Computed values

When NaAgAlF6 (C2) is calculated with r2SCAN, the calculated density is 3.825 g/cm^3, the average nearest-neighbor distance ⟨dNN⟩ is 1.899 angstrom, the a is 5.550 angstrom, the b-axis length is 9.060 angstrom, the cell parameter along the c axis is 4.698 angstrom and the conventional unit cell angle β is 92.51 degrees.

When tetragonal Pt2 Si2 Ti1 Zr1 (P-4m2, tetragonal) (-4.5% biaxial strain in the (001) plane) is calculated with LAK, the cell volume per atom is 17.6 Å^3/atom.

We ran TASK on orthorhombic S3 Te4 Zn7 (Imm2, orthorhombic) and found that its calculated band-gap energy is 1.95 eV.

When triclinic Ag1 B1 Mg1 O3 (P-1, triclinic) is calculated with PBEsol, the calculated band-gap energy is 1.43 eV.

When tetragonal As1 Ge1 Ru2 Sr1 (I4mm, tetragonal) (+2% biaxial strain in the (001) plane) is calculated with HISS, the calculated band-gap energy is 0.00 eV.

When orthorhombic Ge1 Sn1 (I2_12_12_1, orthorhombic) is calculated with GFN1-xTB (tight binding), the cell volume per atom is 28.2 Å^3/atom.

When monoclinic Ba5 Mg1 S6 (C2/m, monoclinic) is calculated with SevenNet-0 (machine-learned potential), the wavenumber of the lowest-lying optical phonon at the Brillouin zone centre (negative if imaginary) is -116.5 cm⁻¹.

We ran MACE-MPA-0 (machine-learned potential) on tetragonal Ag4 Sb1 Sn1 (P4mm, tetragonal) and found that its enthalpy of formation is 0.01 eV per atom.

When NaLiV2S4 (P-3m1) is calculated with HSE06, the calculated band-gap energy is 0.87 eV.

We ran r2SCAN on tetragonal Al3 Cu3 Se8 Si1 (P-4, tetragonal) and found that its me* is 0.21 m_e.

When orthorhombic Co1 Li3 O4 (Cmmm, orthorhombic) is calculated with LDA (remark: not the ground state), the cell volume per atom is 7.5 Å^3/atom.

We ran GFN1-xTB (tight binding) on tetragonal Ge9 Si1 (I-4m2, tetragonal) (+0.8% uniaxial strain along [110]) and found that its strain energy is 0.336 meV atom⁻¹ and its longitudinal stress in uniaxial tension (+) or compression (−) is 0.576 GPa.